Relaxed structures from a DFT study of an As dangling bond (backed by two Ga and one As) near the interface of Al2O3 on As-terminated GaAs(001)

They can include metastable forms and reference structures, such as a clean host or a free molecule. Learned potentials proposed many of the starting structures, and made any amorphous part.

A reaction's end (Al56As56ClGa48H4O78, net moment 1 μB), relaxed in r2SCAN:
243
Lattice="11.3358 0 0 0 11.3358 0 -0.0883 -0.3394 31.3893" pbc="T T T"
As 9.632 3.471 0.059
As 3.644 3.52 0.276
As 1.133 6.529 0.273
As 7.555 7.32 0.296
As 0.882 0.406 0.382
H 0.071 5.475 0.536
As 10.338 10.024 0.553
As 4.872 10.158 0.737
As 6.584 0.593 0.914
Ga 8.602 5.298 1.402
Ga 11.187 2.532 1.625
Ga 2.729 5.28 1.693
Ga 5.406 2.687 1.751
Ga 0.062 8.081 1.812
Ga 5.925 8.193 1.877
Ga 2.779 11.032 1.884
Ga 8.601 10.952 2.079
As 7.102 3.985 2.999
As 4.27 6.749 3.042
As 9.871 6.693 3.123
As 1.346 3.862 3.156
As 1.472 9.495 3.248
As 4.155 1.176 3.282
As 9.967 1.173 3.292
As 7.175 9.55 3.45
Ga 5.687 5.344 4.494
Ga 8.45 2.591 4.573
Ga 11.309 5.313 4.561
Ga 2.91 8.086 4.61
Ga 0.04 10.988 4.629
Ga 2.751 2.56 4.681
Ga 8.586 8.062 4.717
Ga 5.642 11.055 4.662
As 7.094 1.136 6.021
As 9.896 3.94 6.026
As 4.27 3.967 5.992
As 1.444 6.7 5.996
As 7.07 6.697 6.041
As 4.257 9.573 6.032
As 1.415 1.069 6.073
As 9.981 9.566 6.051
Ga -0.02 2.499 7.442
Ga 5.672 2.547 7.426
Ga 0.075 8.151 7.431
Ga 5.693 8.174 7.441
Ga 8.529 11.016 7.422
Ga 2.864 5.338 7.453
Ga 8.504 5.327 7.471
Ga 2.853 10.991 7.469
As 4.286 1.102 8.838
As 1.433 3.904 8.845
As 9.963 6.759 8.83
As 7.121 9.593 8.844
As 9.929 1.083 8.874
As 7.093 3.917 8.878
As 4.276 6.771 8.867
As 1.447 9.564 8.877
Ga 8.565 8.178 10.249
Ga 2.862 2.496 10.266
Ga 8.517 2.509 10.291
Ga 0.021 5.334 10.256
Ga 5.713 5.373 10.281
Ga 2.863 8.167 10.303
Ga 0.015 10.978 10.28
Ga 5.719 11.04 10.256
As 1.446 1.063 11.666
As 7.142 1.082 11.715
As 4.288 3.948 11.656
As 9.906 3.974 11.687
As 1.438 6.72 11.696
As 7.187 6.759 11.689
As 4.295 9.626 11.655
As 9.933 9.572 11.718
Ga -0.018 2.5 13.004
Ga 5.786 8.252 13.004
Ga 5.752 2.587 13.062
Ga 2.874 5.318 13.118
Ga -0.008 8.102 13.11
Ga 2.882 11.008 13.114
Ga 8.548 5.367 13.236
Ga 8.548 11.001 13.177
As 4.332 1.19 14.422
As 1.427 3.819 14.439
As 4.44 6.785 14.376
As 9.992 1.132 14.5
As 1.447 9.498 14.458
As 7.127 3.906 14.628
As 7.092 9.573 14.581
As 9.999 6.761 14.714
Ga 3.003 8.112 15.789
Ga 5.734 -0.158 15.878
Ga 2.859 2.455 15.92
Ga 0.116 11.018 15.874
Ga 0.02 5.087 16.005
Ga 5.617 5.332 15.966
Ga 8.58 2.459 16.059
Ga 8.576 8.291 16.12
As 2.182 6.009 17.032
As 3.795 10.204 17.097
As 9.489 10.299 17.137
As 1.921 0.625 17.336
As 3.848 4.284 17.326
As 7.044 1.11 17.522
As 10.159 3.606 17.506
As 7.086 6.722 17.499
H 5.934 2.197 17.633
Cl 1.052 8.767 17.899
H 0.015 8.007 18.134
Al 8.694 5.196 18.592
Al 9.921 9.891 19.433
Al 4.203 10.258 19.481
O 9.713 6.098 19.714
Al 6.34 7.385 19.714
O 10.714 8.355 20.002
O 5.008 8.715 20.003
O 5.281 0.282 20.099
O 8.163 4.315 20.146
O 8.296 10.121 20.137
O 2.168 7.432 20.249
O 2.547 10.316 20.184
Al 7.193 0.129 20.348
O 2.686 1.961 20.279
Al 1.118 9.06 20.315
O 5.443 3.236 20.435
O 5.077 6.241 20.437
O 0.007 10.654 20.4
Al 1.447 0.543 20.456
O 8.213 1.584 20.588
Al 4.404 1.785 20.583
O 0.225 1.939 20.632
O 0.32 4.602 20.639
Al 3.88 7.533 20.688
Al 7.21 3.06 20.823
O 2.812 4.642 20.818
Al 1.518 5.868 20.815
O 7.67 7.725 20.814
Al 9.856 4.739 20.94
Al 1.499 3.239 20.956
Al 9.498 7.402 20.955
Al 4.561 4.686 21.145
Al 9.948 1.643 21.304
Al 7.798 9.223 21.887
O 9.66 3.253 22.083
O 0.999 9.027 22.117
O 9.681 6.033 22.193
O 9.521 8.892 22.199
O 7.146 10.913 22.157
O 1.742 0.597 22.311
O 4.37 1.683 22.356
O 3.715 7.705 22.426
Al 10.876 10.088 22.387
O 10.1 0.378 22.508
O 1.285 6.341 22.528
O 6.975 2.901 22.604
O 1.451 3.424 22.906
O 4.82 4.53 22.862
Al 3.379 0.374 23.039
Al 2.016 7.909 22.991
O 4.111 10.223 22.981
O 6.632 8.502 23.184
Al 4.888 8.775 23.275
Al 8.533 3.048 23.434
Al 5.415 2.595 23.459
Al 1.321 1.782 23.594
Al 1.281 5.039 23.724
Al 7.477 0.214 23.784
Al 9.5 5.916 23.92
O 8.608 1.535 24.25
O 11.17 10.304 24.19
O 5.978 0.934 24.389
O 8.46 4.491 24.389
Al 10.017 0.388 24.544
O 2.723 1.12 24.515
O 8.712 7.371 24.477
O -0.064 1.778 24.625
Al 4.573 5.05 24.6
O 2.732 5.579 24.606
O 8.621 10.403 24.586
O 11.067 5.35 24.663
O 2.021 8.468 24.655
Al 6.699 7.649 24.835
O 4.878 8.205 24.946
O 4.912 3.311 24.958
O 6.257 5.916 25.037
Al 9.082 8.871 25.349
Al 0.745 9.496 25.4
Al 3.445 8.989 25.808
Al 7.473 4.88 25.856
Al 5.586 0.35 26.02
O 4.228 10.574 25.973
Al 2.833 0.528 26.2
O 7.531 8.51 26.274
O 10.697 8.729 26.3
Al -0.048 1.965 26.407
Al 2.707 6.016 26.392
O 1.886 10.324 26.391
O 10.278 0.492 26.518
O 4.13 5.032 26.505
Al 10.796 5.104 26.494
O 8.969 5.607 26.624
Al 4.703 3.374 26.735
O 1.682 1.853 26.828
O 6.971 0.05 26.943
O 4.436 1.503 26.851
O 10.591 3.451 26.977
O 6.531 3.814 26.971
O 1.11 5.596 26.974
O 3.129 7.672 26.971
Al 7.682 8.387 27.998
Al 11.091 8.667 28.118
Al 10.307 0.294 28.29
O 3.735 3.141 28.43
Al 8.814 5.645 28.404
O 7.395 6.719 28.491
Al 1.707 2.347 28.572
O 9.379 8.584 28.628
Al 6.924 0.123 28.66
O 11.181 1.754 28.734
Al 6.794 3.558 28.744
O 10.53 5.5 28.683
O 1.018 7.607 28.694
O 0.178 10.323 28.671
Al 4.425 1.386 28.758
Al 2.94 7.697 28.767
O 8.462 4.008 28.891
Al 1.026 5.726 28.912
O 5.122 -0.25 29.001
O 6.217 1.918 29.004
O 8.782 -0.014 29.132
O 2.643 0.875 29.069
Al 10.525 3.522 29.079
O 2.892 5.885 29.074
O 1.047 3.881 29.154
O 7.075 9.515 29.235
O 4.823 7.771 29.298
O 5.646 4.848 29.406
O 2.932 9.416 29.383
Al 3.887 4.48 29.635
Al 1.737 10.729 29.561
Al 6.09 6.556 29.749
Al 4.754 9.531 29.739
Al 8.771 9.696 29.981
H 6.872 0.417 30.846

A reaction's end (Al56As56ClGa48H4O78, net moment 1 μB), relaxed in r2SCAN:
243
Lattice="11.3358 0 0 0 11.3358 0 -0.0883 -0.3394 31.3893" pbc="T T T"
As 9.626 3.469 0.065
As 3.636 3.515 0.282
As 1.127 6.527 0.273
As 7.552 7.325 0.295
As 0.877 0.406 0.381
H 0.067 5.475 0.55
As 10.336 10.024 0.558
As 4.868 10.159 0.736
As 6.582 0.593 0.909
Ga 8.604 5.305 1.399
Ga 11.187 2.538 1.625
Ga 5.407 2.689 1.744
Ga 2.728 5.285 1.69
Ga 0.062 8.087 1.808
Ga 5.923 8.201 1.876
Ga 2.777 11.038 1.88
Ga 8.599 10.958 2.075
As 7.099 3.994 2.991
As 4.268 6.757 3.036
As 9.87 6.702 3.119
As 1.344 3.872 3.153
As 1.471 9.501 3.243
As 4.154 1.184 3.275
As 9.964 1.179 3.287
As 7.173 9.559 3.447
Ga 5.686 5.354 4.484
Ga 8.449 2.604 4.562
Ga 11.309 5.325 4.554
Ga 2.91 8.099 4.603
Ga 0.039 10.997 4.62
Ga 2.753 2.573 4.671
Ga 8.587 8.073 4.709
Ga 5.641 11.068 4.653
As 7.092 1.153 6.01
As 4.269 3.982 5.982
As 9.894 3.956 6.015
As 1.441 6.716 5.988
As 7.067 6.712 6.028
As 4.255 9.59 6.02
As 9.977 9.58 6.043
As 1.414 1.084 6.057
Ga -0.018 2.516 7.423
Ga 5.674 2.567 7.414
Ga 2.863 5.357 7.44
Ga 0.071 8.168 7.421
Ga 5.693 8.193 7.424
Ga 8.527 11.035 7.409
Ga 8.503 5.345 7.456
Ga 2.852 11.013 7.452
As 4.282 1.126 8.823
As 1.43 3.924 8.827
As 4.275 6.796 8.849
As 9.955 6.778 8.819
As 7.116 9.615 8.828
As 9.931 1.105 8.853
As 7.094 3.941 8.864
As 1.445 9.59 8.857
Ga 2.865 2.528 10.249
Ga 0.018 5.352 10.236
Ga 8.555 8.201 10.235
Ga 5.712 11.064 10.237
Ga 8.528 2.536 10.267
Ga 5.714 5.405 10.26
Ga 2.862 8.199 10.279
Ga 0.014 11.001 10.258
As 1.443 1.093 11.641
As 4.287 3.991 11.635
As 4.289 9.652 11.643
As 7.15 1.107 11.676
As 9.906 4.002 11.677
As 1.438 6.748 11.66
As 7.17 6.795 11.679
As 9.933 9.594 11.693
Ga -0.013 2.522 12.985
Ga 5.78 2.633 13.005
Ga 5.765 8.279 13.01
Ga 2.884 5.381 13.096
Ga -0.017 8.108 13.074
Ga 2.87 11.04 13.087
Ga 8.542 11.023 13.141
Ga 8.542 5.409 13.215
As 4.368 1.228 14.355
As 1.421 3.891 14.4
As 4.396 6.852 14.406
As 1.44 9.498 14.426
As 9.98 1.157 14.465
As 7.119 3.952 14.599
As 7.101 9.598 14.559
As 9.994 6.794 14.696
Ga 5.786 -0.09 15.836
Ga 3.007 2.663 15.797
Ga -0.021 10.898 15.804
Ga 2.943 8.171 15.871
Ga 8.579 2.505 16.019
Ga 0.014 5.139 15.995
Ga 5.614 5.384 15.951
Ga 8.578 8.313 16.118
As 2.033 0.606 16.867
As 2.136 6.08 17.048
As 3.893 10.224 17.061
As 9.4 10.351 17.149
As 3.861 4.358 17.36
As 7.039 1.198 17.487
H 5.921 2.285 17.549
As 10.178 3.618 17.466
As 7.107 6.721 17.496
Cl 1.05 8.898 17.972
H 1.705 0.839 18.328
Al 8.709 5.175 18.593
Al 9.934 9.826 19.407
Al 4.195 10.252 19.491
O 9.703 6.054 19.742
Al 6.333 7.361 19.71
O 4.983 8.688 19.971
O 5.304 0.255 20.107
O 8.165 4.257 20.125
O 10.662 8.331 20.064
O 8.298 10.083 20.143
O 2.173 7.371 20.239
Al 1.086 8.996 20.2
O 2.561 10.358 20.196
O 2.674 1.896 20.295
Al 7.199 0.077 20.409
O 5.432 3.199 20.44
O 5.072 6.21 20.432
O -0.009 10.639 20.407
Al 1.44 0.474 20.612
O 8.208 1.536 20.601
Al 4.399 1.744 20.602
O 0.236 1.89 20.684
O 0.314 4.554 20.652
Al 3.871 7.5 20.676
Al 7.205 3.017 20.814
O 2.805 4.595 20.824
Al 1.507 5.829 20.817
O 7.648 7.686 20.827
Al 1.497 3.201 20.979
Al 9.847 4.696 20.952
Al 9.48 7.359 20.975
Al 4.556 4.656 21.148
Al 9.944 1.589 21.323
Al 7.79 9.172 21.911
O 9.652 3.207 22.088
O 1.01 9.004 22.056
O 9.661 5.981 22.21
O 7.14 10.865 22.186
O 9.493 8.833 22.255
O 1.754 0.561 22.401
O 4.369 1.655 22.372
O 3.715 7.683 22.415
Al 10.862 10.017 22.363
O 10.09 0.321 22.52
O 1.281 6.315 22.53
O 6.97 2.869 22.601
O 1.458 3.4 22.931
O 4.817 4.497 22.868
Al 2.006 7.9 22.958
O 4.119 10.194 23.018
Al 3.407 0.351 23.099
O 6.623 8.458 23.198
Al 4.881 8.731 23.288
Al 8.526 3.01 23.437
Al 5.413 2.585 23.462
Al 1.346 1.775 23.65
Al 1.278 5.023 23.734
Al 7.47 0.178 23.811
Al 9.49 5.876 23.936
O 11.158 10.241 24.18
O 8.607 1.498 24.252
O 5.968 0.906 24.401
O 8.453 4.447 24.401
Al 10.02 0.341 24.527
O 8.697 7.326 24.498
O 2.756 1.124 24.561
O -0.064 1.734 24.639
Al 4.569 5.025 24.611
O 2.732 5.55 24.615
O 2.019 8.439 24.636
O 8.613 10.371 24.605
O 11.062 5.32 24.674
Al 6.697 7.613 24.849
O 4.919 3.289 24.969
O 6.252 5.881 25.046
O 4.87 8.165 24.958
Al 9.082 8.835 25.35
Al 0.741 9.453 25.394
Al 3.436 8.961 25.806
Al 7.467 4.843 25.864
Al 5.578 0.326 26.035
O 4.225 10.543 26
Al 2.829 0.496 26.233
O 7.526 8.485 26.281
O 10.696 8.69 26.305
Al -0.063 1.927 26.421
Al 2.704 5.989 26.398
O 1.878 10.29 26.383
O 10.271 0.453 26.53
O 4.127 5.007 26.517
Al 10.792 5.074 26.505
O 8.962 5.573 26.629
Al 4.7 3.349 26.745
O 1.667 1.82 26.847
O 4.433 1.479 26.868
O 6.969 0.032 26.952
O 10.584 3.419 26.988
O 6.525 3.785 26.986
O 1.108 5.565 26.98
O 3.115 7.648 26.973
Al 7.679 8.366 28.002
Al 11.086 8.643 28.121
Al 10.298 0.263 28.301
O 3.733 3.12 28.441
Al 8.808 5.622 28.406
O 7.392 6.698 28.496
Al 1.692 2.32 28.586
O 9.373 8.564 28.636
Al 6.92 0.102 28.669
O 10.525 5.478 28.68
O 1.012 7.583 28.699
O 0.176 10.297 28.679
Al 4.423 1.368 28.771
O 11.168 1.728 28.75
Al 6.789 3.536 28.757
Al 2.932 7.675 28.77
O 8.458 3.986 28.899
Al 1.021 5.702 28.914
O 5.118 -0.269 29.007
O 6.214 1.898 29.02
O 8.773 -0.039 29.145
O 2.64 0.852 29.078
Al 10.515 3.498 29.082
O 2.886 5.863 29.078
O 1.038 3.857 29.163
O 7.065 9.491 29.24
O 4.816 7.75 29.301
O 5.644 4.83 29.418
O 2.927 9.394 29.388
Al 3.884 4.464 29.638
Al 1.731 10.705 29.569
Al 4.751 9.51 29.739
Al 6.086 6.54 29.752
Al 8.759 9.668 29.992
H 6.872 0.414 30.843

A reaction's end (Al56As56ClGa48H4O78, net moment 1 μB), relaxed in r2SCAN under constraints:
243
Lattice="11.3358 0 0 0 11.3358 0 -0.0883 -0.3394 31.3893" pbc="T T T"
As 9.627 3.477 0.073
As 3.631 3.525 0.291
As 1.125 6.537 0.279
As 7.545 7.326 0.31
As 0.873 0.411 0.386
H 0.063 5.485 0.547
As 10.331 10.031 0.568
As 4.861 10.166 0.744
As 6.573 0.601 0.917
Ga 8.594 5.308 1.408
Ga 11.179 2.544 1.638
Ga 2.72 5.294 1.698
Ga 5.396 2.695 1.756
Ga 0.053 8.091 1.817
Ga 5.912 8.205 1.884
Ga 2.766 11.043 1.89
Ga 8.587 10.965 2.081
As 7.086 4.001 3.002
As 4.253 6.768 3.048
As 9.857 6.709 3.129
As 1.333 3.882 3.164
As 4.14 1.191 3.286
As 9.949 1.187 3.297
As 1.456 9.51 3.255
As 7.159 9.568 3.456
Ga 5.67 5.364 4.494
Ga 8.433 2.612 4.572
Ga 11.294 5.333 4.564
Ga 2.893 8.108 4.615
Ga 0.02 11.005 4.63
Ga 2.737 2.58 4.683
Ga 8.57 8.081 4.719
Ga 5.625 11.075 4.662
As 7.072 1.164 6.021
As 4.249 3.995 5.994
As 9.874 3.966 6.026
As 1.42 6.728 5.999
As 7.047 6.723 6.04
As 4.235 9.602 6.033
As 1.391 1.096 6.069
As 9.956 9.591 6.055
Ga 11.295 2.529 7.436
Ga 5.653 2.578 7.424
Ga 0.048 8.178 7.433
Ga 5.67 8.203 7.436
Ga 8.502 11.046 7.42
Ga 2.841 5.371 7.452
Ga 8.48 5.354 7.467
Ga 2.826 11.023 7.462
As 4.25 1.143 8.829
As 1.403 3.942 8.841
As 9.929 6.79 8.831
As 7.086 9.63 8.84
As 9.904 1.118 8.866
As 7.068 3.953 8.879
As 4.248 6.811 8.864
As 1.419 9.598 8.871
Ga 8.524 8.213 10.243
Ga 5.668 11.075 10.24
Ga 2.839 2.55 10.262
Ga 8.5 2.548 10.283
Ga -0.011 5.367 10.253
Ga 5.684 5.416 10.274
Ga 2.832 8.209 10.301
Ga -0.012 11.014 10.267
As 1.415 1.111 11.648
As 7.091 1.128 11.677
As 4.254 4.011 11.656
As 9.879 4.014 11.694
As 1.413 6.752 11.689
As 7.135 6.812 11.689
As 9.905 9.607 11.699
As 4.246 9.677 11.661
Ga -0.02 2.547 13.001
Ga 5.729 2.647 13.035
Ga 5.72 8.292 13.015
Ga 2.85 5.379 13.143
Ga 11.29 8.121 13.087
Ga 8.47 11.026 13.112
Ga 2.845 11.09 13.11
Ga 8.508 5.426 13.22
As 9.885 1.198 14.424
As 4.322 1.256 14.405
As 4.349 6.893 14.433
As 1.423 9.529 14.444
As 1.41 3.868 14.46
As 7.074 3.988 14.605
As 7.061 9.604 14.56
As 9.962 6.803 14.703
Ga 11.024 10.763 15.624
Ga 5.772 -0.069 15.842
Ga 2.953 2.611 15.923
Ga 2.918 8.231 15.93
Ga 8.531 2.549 16.024
Ga -0.005 5.159 16.005
Ga 5.571 5.416 15.967
Ga 8.512 8.284 16.122
H 1.221 0.249 16.354
As 2.095 6.139 17.075
As 3.916 10.275 17.113
As 9.296 10.322 17.183
As 3.821 4.421 17.377
As 2.177 0.763 17.457
As 7.008 1.244 17.483
H 5.89 2.329 17.521
As 10.173 3.615 17.458
As 7.098 6.703 17.516
Cl 1.034 8.918 17.959
Al 8.721 5.17 18.601
Al 9.977 9.811 19.413
Al 4.25 10.231 19.522
O 9.722 6.051 19.741
Al 6.367 7.354 19.738
O 5.034 8.676 20.013
O 5.351 0.246 20.132
O 8.189 4.254 20.134
O 10.705 8.318 20.073
O 2.21 7.372 20.234
Al 1.134 8.998 20.203
O 8.34 10.081 20.156
O 2.61 10.324 20.215
O 2.725 1.916 20.296
Al 7.236 0.065 20.445
O 5.464 3.194 20.444
O 0.025 10.634 20.391
Al 1.48 0.485 20.514
O 5.109 6.2 20.451
O 8.24 1.529 20.6
Al 4.441 1.738 20.614
O 0.266 1.897 20.649
O 0.342 4.557 20.643
Al 3.904 7.488 20.692
Al 7.234 3.008 20.818
O 2.833 4.602 20.829
Al 1.534 5.832 20.812
O 7.689 7.681 20.844
Al 1.529 3.201 20.97
Al 9.877 4.691 20.95
Al 9.519 7.354 20.983
Al 4.583 4.646 21.154
Al 9.984 1.587 21.308
Al 7.83 9.161 21.933
O 9.684 3.199 22.084
O 1.045 9.001 22.058
O 9.694 5.974 22.212
O 7.179 10.852 22.208
O 1.773 0.564 22.346
O 9.538 8.831 22.265
O 4.398 1.639 22.38
O 3.74 7.669 22.429
Al 10.908 10.025 22.357
O 10.126 0.323 22.512
O 1.302 6.311 22.527
O 6.998 2.853 22.604
O 1.477 3.394 22.919
O 4.843 4.482 22.873
Al 2.031 7.892 22.963
O 4.147 10.186 23.018
Al 3.408 0.332 23.07
O 6.649 8.449 23.209
Al 4.906 8.724 23.294
Al 8.557 2.998 23.433
Al 5.44 2.567 23.471
Al 1.355 1.757 23.614
Al 1.299 5.013 23.726
Al 7.5 0.17 23.831
Al 9.512 5.866 23.936
O 11.203 10.254 24.175
O 8.638 1.49 24.256
O 6 0.903 24.411
O 8.477 4.436 24.399
Al 10.053 0.336 24.522
O 2.752 1.093 24.54
O 8.719 7.314 24.501
O -0.041 1.738 24.625
Al 4.587 5.012 24.61
O 2.75 5.539 24.613
O 2.041 8.43 24.641
O 8.65 10.361 24.612
O 11.085 5.31 24.674
Al 6.716 7.6 24.857
O 4.932 3.276 24.973
O 6.271 5.869 25.049
O 4.893 8.157 24.965
Al 9.102 8.822 25.355
Al 0.764 9.449 25.393
Al 3.457 8.952 25.809
Al 7.487 4.829 25.862
Al 5.592 0.318 26.037
O 4.241 10.536 25.993
Al 2.842 0.487 26.219
O 7.547 8.473 26.286
O 10.717 8.688 26.302
Al -0.037 1.929 26.401
Al 2.72 5.982 26.395
O 1.897 10.279 26.392
O 10.301 0.456 26.527
O 4.142 4.999 26.518
Al 10.812 5.066 26.503
O 8.979 5.562 26.629
Al 4.715 3.341 26.748
O 1.686 1.81 26.848
O 4.443 1.469 26.866
O 6.983 0.02 26.953
O 10.608 3.412 26.987
O 6.542 3.777 26.987
O 1.125 5.561 26.982
O 3.134 7.639 26.977
Al 7.697 8.362 28.009
Al 11.105 8.643 28.119
Al 10.318 0.269 28.298
O 3.753 3.114 28.445
Al 8.823 5.612 28.406
O 7.412 6.694 28.507
Al 1.701 2.313 28.59
O 9.394 8.565 28.636
Al 6.935 0.095 28.669
O 10.54 5.469 28.685
O 1.026 7.579 28.697
O 0.189 10.297 28.683
Al 4.434 1.359 28.769
O 11.185 1.727 28.768
Al 6.802 3.529 28.759
Al 2.944 7.671 28.772
O 8.473 3.977 28.899
Al 1.036 5.698 28.914
O 5.13 -0.278 29.007
O 6.227 1.889 29.019
O 8.791 -0.033 29.14
O 2.652 0.85 29.091
Al 10.532 3.495 29.09
O 2.899 5.861 29.087
O 1.055 3.855 29.167
O 7.09 9.493 29.244
O 4.83 7.751 29.304
O 5.659 4.825 29.421
O 2.933 9.389 29.395
Al 3.897 4.459 29.642
Al 1.741 10.705 29.576
Al 4.753 9.508 29.748
Al 6.098 6.536 29.756
Al 8.783 9.677 29.986
H 6.861 0.424 30.851

A reaction's end (Al56As56ClGa48H4O78, net moment 1 μB), relaxed in r2SCAN:
243
Lattice="11.3358 0 0 0 11.3358 0 -0.0883 -0.3394 31.3893" pbc="T T T"
As 9.629 3.467 0.058
As 3.639 3.515 0.275
As 1.128 6.524 0.265
As 7.55 7.317 0.292
As 0.879 0.403 0.376
H 0.067 5.472 0.536
As 10.335 10.023 0.551
As 4.867 10.156 0.731
As 6.581 0.591 0.905
Ga 8.598 5.298 1.403
Ga 11.184 2.534 1.628
Ga 5.404 2.685 1.749
Ga 2.727 5.281 1.69
Ga 0.06 8.081 1.808
Ga 5.92 8.194 1.876
Ga 2.775 11.032 1.883
Ga 8.597 10.954 2.075
As 7.097 3.987 2.999
As 4.264 6.753 3.042
As 9.868 6.696 3.122
As 1.342 3.868 3.156
As 1.467 9.497 3.248
As 4.151 1.178 3.28
As 9.962 1.175 3.292
As 7.17 9.554 3.449
Ga 5.683 5.35 4.496
Ga 8.446 2.597 4.576
Ga 11.306 5.319 4.565
Ga 2.906 8.093 4.614
Ga 0.036 10.993 4.632
Ga 2.748 2.566 4.683
Ga 8.582 8.068 4.718
Ga 5.639 11.06 4.664
As 7.088 1.145 6.024
As 9.891 3.95 6.03
As 4.264 3.976 5.995
As 1.437 6.71 6.001
As 7.064 6.706 6.043
As 4.252 9.583 6.035
As 1.41 1.079 6.076
As 9.973 9.575 6.054
Ga 11.312 2.511 7.449
Ga 5.667 2.558 7.432
Ga 0.067 8.163 7.439
Ga 5.689 8.185 7.446
Ga 8.523 11.027 7.43
Ga 2.858 5.349 7.459
Ga 8.498 5.338 7.476
Ga 2.848 11.004 7.476
As 4.279 1.117 8.847
As 9.953 6.774 8.839
As 9.922 1.097 8.88
As 1.425 3.918 8.854
As 7.086 3.931 8.884
As 4.269 6.787 8.872
As 1.44 9.579 8.883
As 7.113 9.607 8.851
Ga 2.857 2.515 10.28
Ga 8.511 2.525 10.299
Ga 0.015 5.353 10.265
Ga 5.705 5.39 10.287
Ga 2.856 8.184 10.312
Ga 8.554 8.194 10.264
Ga 0.012 10.996 10.289
Ga 5.711 11.055 10.268
As 1.44 1.081 11.679
As 7.136 1.1 11.724
As 4.279 3.975 11.668
As 9.899 3.994 11.694
As 1.433 6.739 11.707
As 7.168 6.78 11.703
As 4.281 9.646 11.668
As 9.928 9.59 11.726
Ga -0.021 2.527 13.014
Ga 5.759 8.266 13.025
Ga 5.742 2.609 13.066
Ga 2.871 5.348 13.143
Ga -0.009 8.126 13.121
Ga 2.872 11.027 13.137
Ga 8.537 5.388 13.241
Ga 8.549 11.024 13.188
As 4.322 1.224 14.434
As 4.398 6.835 14.423
As 10.002 1.151 14.51
As 1.425 3.841 14.457
As 1.439 9.513 14.485
As 7.114 3.929 14.635
As 7.082 9.595 14.581
As 9.996 6.777 14.714
Ga 5.734 -0.127 15.878
Ga 2.955 8.156 15.883
Ga 0.13 11.025 15.903
Ga 2.856 2.486 15.953
Ga 0.021 5.121 16.016
Ga 5.592 5.352 15.967
Ga 8.581 2.482 16.054
Ga 8.579 8.308 16.104
As 2.148 6.05 17.081
As 3.819 10.236 17.088
As 9.443 10.358 17.081
As 1.93 0.639 17.358
As 3.836 4.323 17.355
As 7.046 1.14 17.522
As 10.171 3.614 17.506
As 7.107 6.717 17.496
H 5.933 2.224 17.648
Cl 1.023 8.807 18.017
Al 8.689 5.17 18.595
H 10.618 7.677 19.163
Al 9.907 9.953 19.343
Al 4.246 10.256 19.455
O 9.702 6.08 19.745
Al 6.334 7.37 19.688
O 10.526 8.285 19.918
O 5.017 8.698 19.988
O 5.307 0.278 20.089
O 8.303 10.114 20.121
O 8.173 4.297 20.157
Al 1.262 9.09 20.197
O 2.62 10.356 20.207
Al 7.204 0.13 20.315
O 2.697 1.957 20.276
O 2.207 7.396 20.253
Al 1.465 0.537 20.416
O 5.455 3.217 20.43
O 5.094 6.215 20.428
O 0.013 10.576 20.368
O 8.231 1.573 20.578
Al 4.414 1.769 20.573
O 0.229 1.909 20.61
O 0.33 4.585 20.635
Al 3.909 7.507 20.686
Al 7.216 3.039 20.819
O 2.826 4.611 20.824
Al 1.547 5.839 20.812
O 7.618 7.711 20.842
Al 9.87 4.695 20.948
Al 1.507 3.217 20.951
Al 9.379 7.333 21.041
Al 4.575 4.664 21.139
Al 9.955 1.619 21.294
Al 7.795 9.238 21.877
O 1.001 8.967 22.008
O 9.678 3.219 22.088
O 7.153 10.914 22.141
O 9.647 5.972 22.219
O 9.53 8.854 22.151
O 1.737 0.574 22.289
O 4.376 1.659 22.346
Al 10.905 10.053 22.326
O 3.734 7.682 22.421
O 10.11 0.334 22.472
O 1.286 6.313 22.521
O 6.983 2.872 22.599
O 1.449 3.401 22.898
O 4.834 4.506 22.856
Al 2.019 7.89 22.944
Al 3.377 0.349 23.015
O 4.107 10.199 22.985
O 6.644 8.514 23.197
Al 4.895 8.756 23.277
Al 8.54 3.013 23.43
Al 5.42 2.569 23.453
Al 1.326 1.757 23.577
Al 1.285 5.015 23.723
Al 7.478 0.188 23.778
Al 9.498 5.871 23.954
O 11.183 10.253 24.139
O 8.623 1.495 24.229
O 5.984 0.912 24.384
O 8.459 4.446 24.398
Al 10.031 0.342 24.505
O 2.726 1.095 24.496
O 8.72 7.347 24.465
O -0.061 1.735 24.601
Al 4.58 5.026 24.593
O 2.739 5.547 24.599
O 2.021 8.444 24.612
O 8.632 10.367 24.559
O 11.073 5.319 24.669
Al 6.7 7.63 24.835
O 4.88 8.177 24.943
O 4.918 3.288 24.952
O 6.265 5.894 25.029
Al 9.087 8.843 25.342
Al 0.747 9.461 25.369
Al 3.439 8.969 25.789
Al 7.468 4.848 25.855
Al 5.586 0.327 26.014
O 4.231 10.55 25.963
Al 2.834 0.501 26.182
O 7.539 8.487 26.268
O 10.703 8.706 26.283
Al -0.05 1.931 26.382
Al 2.716 5.99 26.383
O 1.889 10.29 26.357
O 10.289 0.451 26.498
O 4.143 5.014 26.497
Al 10.804 5.075 26.51
O 8.967 5.583 26.61
Al 4.705 3.351 26.73
O 4.434 1.479 26.84
O 1.678 1.82 26.815
O 6.975 0.026 26.932
O 10.59 3.414 26.959
O 6.53 3.786 26.97
O 1.125 5.562 26.968
O 3.122 7.652 26.955
Al 7.688 8.367 27.994
Al 11.097 8.646 28.104
Al 10.311 0.266 28.274
O 3.743 3.121 28.421
Al 8.813 5.622 28.391
O 7.398 6.699 28.485
Al 1.696 2.318 28.561
O 10.535 5.474 28.646
O 9.386 8.566 28.618
Al 6.926 0.098 28.651
Al 4.425 1.363 28.748
O 11.178 1.727 28.729
Al 6.794 3.534 28.743
O 1.02 7.582 28.679
O 0.186 10.3 28.659
Al 2.94 7.676 28.754
O 8.465 3.986 28.88
Al 1.033 5.7 28.904
O 5.122 -0.274 28.986
O 6.218 1.894 28.996
O 8.786 -0.034 29.117
O 2.643 0.855 29.062
Al 10.522 3.492 29.076
O 1.044 3.855 29.145
O 2.896 5.864 29.065
O 7.082 9.498 29.227
O 4.823 7.754 29.286
O 5.651 4.829 29.402
O 2.928 9.395 29.375
Al 3.891 4.459 29.629
Al 1.736 10.71 29.562
Al 6.091 6.54 29.744
Al 4.748 9.513 29.734
Al 8.776 9.679 29.974
H 6.868 0.413 30.836
